First-principles data

According to r2SCAN+rVV10, Er-doped monoclinic Hf0.5Zr0.5O2 (P21/c) with Er on 6.25% of cation sites and charge-compensating vacancies on 1.56% of O sites (clamped to the polar phase's (001) plane at 0% biaxial strain, in its own lowest orientation, one quasi-random Hf15Zr15Er2O63 cell) has a ρ of 8.036 g/cm³ and an effective infrared-active mode frequency of 347 cm^-1.
At the ωB97M-V//ωB97X-D3(BJ) level, the reaction PH2(SH)(g) + e⁻ → PH(SH)⁺(g) + H(g) + 2e⁻ (remark: not checked against measurements) shows a thermochemical threshold at 0 K of 11.25 eV.
At the LAK on r2SCAN geometries level, an In atom (bonded to 5 O at 2.11 to 2.37 Å) in amorphous oxide with a metal composition of In:Ga:Zn = 2:1:1 (defect-free, quenched sample 4) (remark: such values missed their lab check, which had only other elements; a learned potential made the glass) shows a ¹¹⁵In C_Q of -208 MHz.
According to LAK on r2SCAN geometries, an In atom (neighbours O at 2.04, 2.09, 2.10, 2.18 and 2.33 Å; nearest metal Ga at 2.98 Å; 4.19 Å from the defect) at an O vacancy (charge +1; the missing O was bonded to 2 In and 1 Ga; nearest metals Ga at 2.0 Å, In at 2.3 Å, In at 2.6 Å, Zn at 2.8 Å and In at 3.1 Å) in amorphous InGaZnO4 (cooled at 270 K/ps) (remark: not checked against measurements; a learned potential made the glass; the isotropic part lacks core polarization; this form is never the stable one in HSE06) has a ¹¹⁵In isotropic hyperfine coupling constant of 132 MHz, a smallest-magnitude principal value of the ¹¹⁵In hyperfine tensor of 129 MHz, a ¹¹⁵In A-tensor principal value (middle by absolute value) of 130 MHz and a ¹¹⁵In HFCC (largest-magnitude principal component) of 136 MHz.
According to PBE0-D3(BJ), the gas-phase reaction AlBr2Cl → AlBr2 + Cl (remark: not checked against measurements) has a ΔH_rxn at 298 K of 462.1 kJ/mol and an entropy change of the reaction at 298 K and 1 bar of 133 J/(mol K).
According to ωB97M-V without VV10//ωB97X-D3(BJ), gaseous Nb(O)H2 (name: dihydridooxoniobium) (remark: not checked against measurements) has a rotationally averaged electronic polarisability in the static limit of 7.95 Å^3.
According to r2SCAN+rVV10, a 4-atom In cluster on Ru(0001), with a full layer of H in fcc hollows (unreacted with the surface) (remark: this method missed its lab check) has an energy of the heaped or upright form less the flat-lying form of 0.32 eV.
At the rev-vdW-DF2 level, [CH3][N]1[Si]2[N]([CH3])[C]12[CH3] adsorbed on Ir(111) (remark: this method missed its lab check) shows an E_form using CH4, NH3, SiH4 and H2 gases as references of 1.07 eV.
According to scalar-relativistic r2SCAN, an isolated pair of neutral Fe and Rh atoms (lowest electronic state found, spin-unrestricted) has a mean-square total spin ⟨S²⟩ at a distance of 0.6 Å of 0.77, a mean-square total spin ⟨S²⟩ at a distance of 0.7 Å of 3.80, a mean-square total spin ⟨S²⟩ at a distance of 0.8 Å of 3.84, a mean-square total spin ⟨S²⟩ at a distance of 0.9 Å of 3.89, a mean-square total spin ⟨S²⟩ at a distance of 1 Å of 0.85 and a mean-square total spin ⟨S²⟩ at a distance of 1.1 Å of 0.76.
At the r2SCAN+rVV10//rev-vdW-DF2 level, AlH(N(CH3)2)* → AlH* + N(CH3)2* on Al/Ni-terminated NiAl(110) (remark: this method puts whole depositions too far uphill) shows a ΔrE for separately adsorbed species of 0.83 eV.
At the r2SCAN meta-GGA level, an O atom (bonded to 2 Ga and 2 Zn; 2.51 Å from the defect) at an O vacancy (charge +2; the missing O was bonded to 1 Ga and 2 Zn; nearest metals Zn at 1.9 Å, Ga at 2.4 Å, Zn at 2.5 Å, Ga at 2.8 Å and Zn at 3.6 Å) in amorphous oxide with a metal composition of In:Ga:Zn = 1:3:6 (remark: such values missed their lab check; a learned potential made the glass) shows an electric quadrupole coupling constant C_Q of the O-17 nucleus of 2.37 MHz and a quadrupole asymmetry parameter η of 0.56.
According to PBE0-D3(BJ)/SMD//B3LYP-D4, the aqueous cleavage of the Hf-O bond of Hf(OH)3-OZr(OH)3 (a cluster model of doped or mixed HfO2) by HF2⁻ (3 further explicit waters, etchant at 1 mol/L, a path on which the metal first binds the new group) (remark: this method missed its lab check; the metal has fewer neighbors than in many solids, so may react far more easily than its film; the metal may hold too few waters; ωB97M-V's barriers on metals are below measured ones; forms with a further bridge, which can be much lower, were left out) has a Gibbs energy of activation at 25 °C taken as the largest increase from the reactants or any preceding minimum of 54.4 kJ/mol and a log10 k (Eyring, per bond, k in s⁻¹, 25 °C, 1 M etchant) of 3.3.
According to RPBE ΔSCF on r2SCAN+rVV10 geometries, an O atom (in C5CrO5; bonded to C, and to Ru of the surface; one of 2 alike) of reacted Cr(CO)6 (split into C5CrO5 (on Al and Ru) and CO (on Al and Ru)) on bare (110) face of RuAl (coverage 1.00 per nm²) (remark: its lab check passed, but had no case like this; other products may be lower) has an O 1s BE (vs. EF, one-point calibration to experiment) of 530.79 eV.
According to transition-state theory on rev-vdW-DF2, a single Si adatom on bare θ-TaN(0001), ending in Ta (remark: the same calculation in r2SCAN+rVV10 missed its lab check on barriers) has a per-path rate constant for hopping in the lowest-barrier direction at 25 °C of 390000 s⁻¹, a per-path rate constant for hopping in the lowest-barrier direction at 100 °C of 1e+07 s⁻¹, a per-path rate constant for hopping in the lowest-barrier direction at 250 °C of 4.4e+08 s⁻¹ and a per-path rate constant for hopping in the lowest-barrier direction at 400 °C of 3.5e+09 s⁻¹.
According to scalar-relativistic MP2, a free pair of neutral strontium and cadmium atoms (lowest electronic state found, relative to the separate atoms) (remark: not checked against measurements) has an interaction energy at a separation of 1.8 Å of 12.11 eV, an interaction energy at a separation of 2 Å of 6.939 eV, an interaction energy at a separation of 2.2 Å of 4.156 eV, an interaction energy at a separation of 2.4 Å of 2.433 eV, an interaction energy at a separation of 2.6 Å of 1.360 eV and an interaction energy at a separation of 2.8 Å of 0.719 eV.
At the binary-encounter-Bethe (BEB) theory on Hartree-Fock orbitals with an ωB97M-V threshold level, gaseous TiCl2Br2 (name: dibromodichlorotitanium) (remark: not checked against measurements; Hartree-Fock's electronic state may differ from DFT's) shows a Maxwellian-averaged ionization rate coefficient at an electron temperature of 2 eV of 2.5e-16 m³/s, a Maxwellian-averaged ionization rate coefficient at an electron temperature of 3 eV of 2.7e-15 m³/s, a Maxwellian-averaged ionization rate coefficient at an electron temperature of 5 eV of 2e-14 m³/s and a Maxwellian-averaged ionization rate coefficient at an electron temperature of 10 eV of 1.1e-13 m³/s.